Simulation summary

optB88-vdW on rev-vdW-DF2 geometries run on clean Ag(111) single-crystal surface, ordered monolayer of the alkyne C12H5F17 (R-C≡CH → RCC* + ½ H2, R = 1H,1H,2H,2H-perfluorodecyl), 2.32 × 10¹⁴ molecules/cm², 1 per cell (remark: not checked against measurements; noisy by about 0.05 eV) finished: work function of the uncoated surface = 4.78 eV
rev-vdW-DF2 run on amorphous HfO2 slab bearing 6.7 OH per square nanometer of surface, band of the Hf-Cl stretch of Cl bonded to Hf (mixed with the antisymmetric Hf-O stretch of OH bonded to two Hf; Hf-O stretch of OH bonded to two Hf; 2 modes per cell) at the reacting site before the step O-H* + O-HfCl3* → (O)2HfCl2* + HCl (earlier: HfCl4 binds at O-H and loses Cl as HCl), 1.2 nm² supercell (remark: such values missed their lab check in r2SCAN+rVV10; one small patch, and a learned potential made the glass; less sure, as it couples to atoms that were held) finished: harmonic wavenumber (intensity-weighted mean) = 362 cm-1
optB88-vdW on rev-vdW-DF2 geometries run on clean Cu(110) single-crystal surface, ordered monolayer of the carboxylic acid C11H5F17O2 (R-COOH → RCOO* + ½ H2, R = 1H,1H,2H,2H-perfluorodecyl) (remark: not checked against measurements; a thicker slab binds a little more weakly; a small difference, which magnifies errors) finished: reaction energy per added molecule (on going from 2.79 to 3.19 per nm², negative if favourable) = -1.6 eV, reaction energy per added molecule (on going from 3.19 to 3.72 per nm², negative if favourable) = -2.6 eV
LAK on r²SCAN geometries run on a-InGaZnO (In:Ga:Zn = 10:1:1), O atom (neighbours In at 2.13 Å (which has 4 O), In at 2.21 Å (5 O), In at 2.38 Å (6 O), In at 2.40 Å (5 O); 2.5 Å from the defect) at an O vacancy (charge +2; the missing O was bonded to 4 In; nearest metals In at 2.3 Å, In at 2.5 Å, In at 2.5 Å, In at 3.1 Å and In at 3.6 Å) (remark: such values missed their lab check; a learned potential made the glass; the sign means little, as η is near 1) finished: quadrupole coupling C_Q of ¹⁷O = -1.36 MHz, field-gradient asymmetry η = 0.87
LC-ωPBE-D3(BJ)/SMD//B3LYP-D4 run on H3PO4-assisted hydrolysis of the Si–O bond in the silicon oxynitride cluster model Si(OH)3-OSi(NH2)3 in aqueous solution, 3 additional explicit H₂O, etchant at 1 mol L⁻¹, associative reaction path (remark: this method missed its lab check) finished: Gibbs energy of the reactant complex relative to the separated reactants (25 °C) = -22.7 kJ/mol, Gibbs energy of the first transition state relative to the separated reactants (Si-O forms and 2 H transfers, 25 °C) = 33.6 kJ/mol, Gibbs energy of the first intermediate relative to the separated reactants (adduct, 25 °C) = 28.8 kJ/mol, Gibbs energy of the second intermediate relative to the separated reactants (adduct, 25 °C) = 58.5 kJ/mol, Gibbs energy of the product complex relative to the separated reactants (25 °C) = -11.8 kJ/mol
r²SCAN on HSE06 geometries run on alpha-Al2O3 [R-3c], Ge on Al's site next to Zr on Al's site, charge -1, spin 1/2, about C3 symmetry, nucleus: O with 2 Al at 1.78 to 1.79 Å and 1 Zr at 2.02 Å, 2.63 Å from the atom with the most spin, mean of 3 alike finished: quadrupole coupling eQVzz/h of ¹⁷O = -3.52 MHz, net spin on the atom (in its Voronoi cell) = 0.019 electrons
LC-ωPBE-D3(BJ)/SMD//B3LYP-D4 run on F⁻-mediated splitting of SiF3-OSi(OH)3 (SiO2 model cluster) at its Si–O bond under aqueous conditions, 4 additional explicit H₂O, etchant at 1 mol L⁻¹, associative reaction path (remark: this method missed its lab check) finished: Gibbs energy of the reactant complex relative to the separated reactants (25 °C) = 4.2 kJ/mol, Gibbs energy of the first transition state relative to the separated reactants (Si-F forms, 25 °C) = 9.8 kJ/mol, Gibbs energy of the first intermediate relative to the separated reactants (adduct, 25 °C) = -37.8 kJ/mol, Gibbs energy of the second transition state relative to the separated reactants (Si-O forms, 25 °C) = -19.9 kJ/mol, Gibbs energy of the second intermediate relative to the separated reactants (adduct, 25 °C) = -35.2 kJ/mol, Gibbs energy of the third intermediate relative to the separated reactants (adduct, 25 °C) = -0.7 kJ/mol
DFT-PBEsol run on hydroxylated α-cristobalite SiO2(101) (single silanols, 4.9 OH/nm²), band of the Si-O stretch of OH bonded to Hf and Si (one mode per cell) at the reacting site after the step Hf-O-H* + AlMe3 → Hf-O-AlMe2* + CH4 (earlier: HfCl4 binds at O-H and loses Cl as HCl, then H2O replaces the grafted group's Cl with OH, releasing HCl (three times)), 1.6 nm² supercell (remark: not checked against measurements; the product may have lower forms) finished: infrared intensity (per cell, field normal to the surface) = 14 km/mol
rev-vdW-DF2 run on reaction CoCp(CO)2(g) + 1/2 CH3OH(g) → Co(s) + CpH(g) + 1/2 HCHO(g) + 2 CO(g) (remark: this method missed its lab check, putting depositions too far uphill) finished: electronic reaction energy = 2.33 eV, reaction free energy with each gas at 1 bar (200 °C) = 0.75 eV, reaction free energy with each gas at 1 bar (300 °C) = 0.46 eV, reaction free energy with each gas at 1 bar (400 °C) = 0.17 eV
optB88-vdW//rev-vdW-DF2 run on elementary step Al(CH3)2Cl* → Al(CH3)Cl* + CH3* on IrAl(110) (Al/Ir termination) precovered with 7.8 CH3 per nm², 1.02 nm² surface supercell (remark: the same calculation in rev-vdW-DF2 missed its lab check on clean surfaces' barriers; the barrier may be too high, as the path starts above the reactants' lowest state; a structure isn't fully relaxed) finished: activation barrier from the adsorbed reactant = 2.60 eV, energy of the transition state relative to the gas-phase reactant = 1.91 eV
PBEsol on r²SCAN geometries run on monoclinic HfO2(010) slab contacted on both sides by TiN(001), C on N's site (in the electrode's outer plane; nearest its centre are C at 0.0 Å, Ti at 2.0 Å and Ti at 2.1 Å) in a stack (remark: atoms' shifts narrowly missed their lab check; one small model of the interface; the stack has a lower, rebuilt form) finished: initial-state Ti 2p binding-energy shift caused by the defect (one atom 2.0 Å from the defect's centre) = -0.24 eV, initial-state Ti 2p binding-energy shift caused by the defect (mean over 3 atoms 2.1 Å from the defect's centre) = -0.20 eV, initial-state Ti 2p binding-energy shift caused by the defect (one atom 2.2 Å from the defect's centre) = -0.08 eV, initial-state N 1s binding-energy shift caused by the defect (mean over 2 atoms 2.9 Å from the defect's centre) = -0.01 eV, initial-state O 1s binding-energy shift caused by the defect (one atom 2.9 Å from the defect's centre) = -0.04 eV, initial-state N 1s binding-energy shift caused by the defect (mean over 5 atoms 3.0 Å from the defect's centre) = -0.03 eV
DFT-HSE06 run on cristobalite-like germanium(IV) selenide [#122], germanium-site palladium (remark: less sure for a partly filled d or f shell; the host's gap may be too narrow) finished: transition level above valence band (0/-1) = 0.82 eV, transition level below conduction band (0/-1) = 1.63 eV, transition level above valence band (-1/-2) = 1.58 eV, transition level below conduction band (-1/-2) = 0.87 eV
ωB97M-V/SMD//B3LYP-D4 run on first intermediate in the aqueous cleavage of the Si-Si bond of Si(OH)3-Si(OH)3 (a cluster model of silicon) by F⁻, 3 further explicit waters, etchant at 1 mol/L, associative path; at this point: adduct finished: Si-Si Wiberg bond order (bond to the leaving group) = 0.79, intrinsic atomic orbital charge on the central Si = 1.44 e, intrinsic atomic orbital charge on the leaving Si = 1.43 e, Si-F Wiberg bond order (new bond) = 0.39
ωB97M-V/SMD//B3LYP-D4 run on second intermediate in the aqueous cleavage of the Si-Si bond of Si(OH)3-Si(OH)3 (a cluster model of silicon) by HF2⁻, 3 further explicit waters, etchant at 1 mol/L, associative path; at this point: with the bond broken and a new group on the center finished: intrinsic atomic orbital charge on the central Si = 1.98 e, intrinsic atomic orbital charge on the leaving Si = 0.94 e, Si-F Wiberg bond order (new bond) = 0.61
RPBE on r²SCAN+rVV10 geometries run on short-circuited Ru(0001)/Pca2_1-ZrO2(111)/Ru(0001) heterostructure, 6 cation planes thick, hcp Ru strained to fit the film, abrupt single-domain model, polarization counted from cubic fluorite, with 1/2 O added and 1/2 H added for each outermost cation at its top interface (remark: not checked against measurements) finished: difference between the polarities in the two interfaces' mean electron barrier (polarized up minus down) = 0.07 eV, energy difference between the polarities (polarized up minus down) = -0.29 J/m²
r²SCAN-D4//ωB97X-D3(BJ) run on gas-phase reaction Sn(CH3)4 + HCOOH → Sn(HCOO)(CH3)3 + CH4 finished: reaction enthalpy at 298 K = -102.2 kJ/mol
r²SCAN ΔSCF on r²SCAN+rVV10 geometries run on hydroxylated bixbyite In2O3(111), with 3.4 bridging OH per nm², surface In atom (bonded to 5 O, and to O of the adsorbate; 1.2 Å below the adsorbate-free surface's top heavy atom; In-O 2.10 to 2.34 Å, In-adsorbate O 2.33 Å) beside intact adsorbed HCOOH, coverage 0.56 per nm² (remark: its calibration, in a metal, may not carry over; at best metastable, as a reacted form is lower) finished: core-level In 3d5/2 binding energy (from the vacuum level of the adsorbate-free surface, calibrated to one measured line) = 448.39 eV
r²SCAN on r²SCAN+rVV10 geometries run on amorphous SiC:H with a hydrogen content of 42 at.% (simulation cell Si40C44H60), reaction Si-C + H2S → Si-SH + H-C of one molecule with one Si-C bond, mean value for 3 representative bonds (remark: the same calculation in r2SCAN+rVV10 missed its lab check on reaction energies; the glass is a bond-switching model; many such bonds gave no path) finished: reaction energy (from the free gas and the empty glass, negative if favourable) = 2.16 eV
r²SCAN+rVV10//rev-vdW-DF2 run on solid Pd(C8H5F3NO)2 (C8H5F3NO has SMILES [O-]C(=Cc1ccccn1)C(F)(F)F), molecular crystal, space group P-1, 2 formula units per primitive cell (remark: the same calculation in rev-vdW-DF2 missed its lab check on differences between like compounds; melting and decomposition are ignored; a very soft mode may overstate the entropy and pressure) finished: log10 of the vapor pressure in Pa (25 °C) = -10.2, log10 of the vapor pressure in Pa (150 °C) = -1.8, log10 of the vapor pressure in Pa (200 °C) = 0.3, log10 of the vapor pressure in Pa (250 °C) = 1.9, sublimation temperature at a vapor pressure of 1 Torr = 530 K
LDA on r²SCAN+rVV10 geometries run on (0001)-oriented wurtzite Ga0.67Sc0.33N between short-circuited aluminum-terminated RhAl(001) electrodes, abrupt-interface single-domain slab with 8 cation planes, minority cations forming ordered zigzag chains, film lattice imposed in plane on CsCl-type RhAl (remark: not checked against measurements) finished: out-of-plane electric field in the film (negative if it opposes the polarization) = 6.2 MV/cm
DFT-r2SCAN run on a-InGaZnO (In:Ga:Zn = 1:3:6), 14 O atoms (those within 4 Å of the defect) at an O vacancy holding two H (charge 0; as two H on metals; the missing O was bonded to 2 Ga and 1 Zn; nearest metals Ga at 1.8 Å, Ga at 1.9 Å, Zn at 2.5 Å, Ga at 2.6 Å and Zn at 3.2 Å) (remark: not checked against measurements; a learned potential made the glass) finished: mean initial-state O 1s binding-energy shift (relative to the same atoms without the defect) = 0.08 eV
r²SCAN+rVV10//rev-vdW-DF2 run on reaction Ni(CH2CHCH2)(Cp)* → Ni(cyclo[CCHCHCHCH])(CH2CHCH2)* + H* on Ni/Si-terminated NiSi(111) precovered with 1.7 CH2CHCH2 per nm², 1.16 nm² surface supercell (remark: the same calculation in rev-vdW-DF2 missed its lab check on clean surfaces' barriers; the barrier may be far too high, as the path may not begin at the reactant's lowest pose) finished: activation barrier from the adsorbed reactant = 0.91 eV, energy of the transition state relative to the gas-phase reactant = -1.12 eV
HSE06-D3(BJ)//r²SCAN+rVV10 run on otherwise hydrogen-terminated Si(110) surface, reaction I* + H* → HI(g) (recombinative desorption) at two top atoms that face each other across a trough (Ge-I and Ge-H), surface cell area 1.25 nm² (remark: not checked against measurements) finished: reaction energy (to the separated products) = 2.83 eV
r²SCAN+rVV10 run on a shorted capacitor of polar (Pca21) Hf0.5Zr0.5O2 (001) between Ag(111) electrodes, 8 cation planes thick, ordered alloy, fcc Ag strained to fit the film, abrupt single-domain model, polarization counted from cubic fluorite, polarized from bottom to top, with one O moved from the film's outermost layer into the electrode at the bottom interface, one per 79 Å², neutral cell (remark: not checked against measurements) finished: distance from the emptied site to the nearest Zr (after relaxation) = 1.78 Å, distance from the emptied site to the nearest Ag (after relaxation) = 1.76 Å, distance from the moved O to the nearest Ag (after relaxation) = 2.26 Å